Crystal  Symmetry  Theory  Calculated bandgap [eV]
MgHf  P4/nmm  optB86b-vdW  0.00